crystal & system & theory & remark & molecular adsorption energy (negative if bound) [eV] \\
\hline
clean TiN(100) surface & MoCl5 adsorbed on a full inhibitor layer of ethanethiol (bound by EtSH → C2H5S* + ½ H2; 5.0 per nm²), less one molecule per cell,, 1.78 nm² cell & optB88-vdW//r2SCAN+rVV10 & not checked against measurements & -3.32 \\
amorphous SiO2 film surface with an areal OH density of 4.1/nm² & TiBr4 adsorbed on a full inhibitor layer of (dimethylamino)trimethylsilane (bound by SiMe3(NMe2) + H* → SiC3H9* + C2H7N; 2.8 per nm²), less one molecule per cell,, 1.45 nm² cell & HSE06-D3(BJ)//r2SCAN+rVV10 & not checked against measurements; one patch of a glass that a learned potential made; the slab has a lower form & -0.73 \\
Si(100)-(2×1), with one Cl on each dimer atom & MoOCl4 adsorbed, 1.18 nm² cell & HSE06-D3(BJ)//r2SCAN+rVV10 & not checked against measurements & -0.56 \\
clean Cu(111) surface & Si(NCO)4 adsorbed on a full inhibitor layer of butanethiol (bound by BuSH → C4H9S* + ½ H2; 6.1 per nm²), less one molecule per cell,, 1.48 nm² cell & rev-vdW-DF2//r2SCAN+rVV10 & not checked against measurements & -0.60 \\
Cu native-oxide surrogate, Cu2O(100) with 5.6 bridging OH per square nanometer & HfCl4 adsorbed on a full inhibitor layer of bis(dimethylamino)dimethylsilane (bound by SiMe2(NMe2)2 + H* → SiC4H12N* + C2H7N; 1.4 per nm²), less one molecule per cell,, 1.43 nm² cell & HSE06-D3(BJ)//r2SCAN+rVV10 & not checked against measurements & -2.01 \\
bare C54 TiSi2(001) surface & H2O adsorbed on a full inhibitor layer of bis(dimethylamino)dimethylsilane (bound by SiMe2(NMe2)2 → SiC4H12N* + C2H6N*; 1.3 per nm²), 1.57 nm² cell & r2SCAN+rVV10 & this method missed its lab check on layers' densities and losses; the slab has a lower form & -0.79 \\
clean Ru(0001) surface & H2 adsorbed on a full inhibitor layer of methanethiol (bound by MeSH → CH3S* + ½ H2; 6.3 per nm²), 1.57 nm² cell & RPBE//r2SCAN+rVV10 & r2SCAN+rVV10 missed its lab check on layers' densities and losses & 0.14 \\
amorphous MoO3 with 4.1 OH per nm² (a model of molybdenum's native oxide), carrying the product of O-H* + MoO2(acac)2 → O-MoO2(acac)* + Hacac & H2 adsorbed, 1.46 nm² cell & HSE06-D3(BJ)//r2SCAN+rVV10 & not checked against measurements; one patch of a glass that a learned potential made; the precursor's own reaction is doubtful & -0.11 \\